Calculated properties

HISS predicts that RuGa$_2$Al$_6$ in P31m has a mean density of states in a window of roughly ±0.4 eV centred on E$_F$ of 0.194 states/eV per atom.